compound  space group  method  result
Cu2ZnSnSe2S2  Fmm2  HSE06 hybrid DFT  calculated smallest direct band-gap energy E_g,dir 0.84 eV; bandgap calculated with spin–orbit coupling (SOC) 0.81 eV
(CH4)8(CS2)  C2  HSE06 hybrid DFT  calculated smallest direct band-gap energy E_g,dir 4.89 eV
BeWH4CO4  F-43m  HSE06 hybrid DFT  calculated smallest direct band-gap energy E_g,dir 6.56 eV; bandgap calculated with spin–orbit coupling (SOC) 6.18 eV
Al3SbTe3  P-3m1  HSE06 hybrid DFT  calculated smallest direct band-gap energy E_g,dir 1.81 eV; bandgap calculated with spin–orbit coupling (SOC) 1.57 eV